Calculated properties

Calculations on an O atom (of a hydroxyl; neighbours Zn at 2.07 Å (which has 5 O), Zn at 2.09 Å (5 O), In at 2.26 Å (7 O); H at 0.988 Å; 0.99 Å from the defect) at interstitial H (charge +1; as a hydroxyl; nearest metals Zn at 2.2 Å, Zn at 2.4 Å, Zn at 2.7 Å, In at 2.7 Å and In at 2.9 Å) in InGaZnO$_4$ in the amorphous state with r2SCAN ΔSCF (remark: a learned potential made the glass; without the cell's charged background, about 0.2 eV higher per unit of positive charge) yield an O 1s chemical shift in binding energy, referenced to the average of all O sites in the defect-free film of 0.75 eV.

With transition-state theory on optB88-vdW//r2SCAN+rVV10, we obtain for the reaction Mo(CO)6 → Mo(CO)5* + CO at a full inhibitor layer of butylphosphonic acid (bound by BuPO3H2 + OH* → PC4H10O3* + H2O; 3.4 per nm²), less one molecule per cell, on amorphous SiO$_2$ film surface with an areal OH density of 4.1/nm² (cell footprint 1.45 nm², gas pressure set to 10 Pa) (remark: not checked against measurements; from a constrained structure, not a true saddle; one patch of a glass that a learned potential made; the slab has a lower form; with estimated vibrations) a log10 of the site-normalized net reaction rate in s⁻¹ at 150 °C, with competing channels neglected of -16.3, a log10 of the site-normalized net reaction rate in s⁻¹ at 250 °C, with competing channels neglected of -12.1 and a log10 of the site-normalized net reaction rate in s⁻¹ at 350 °C, with competing channels neglected of -10.2.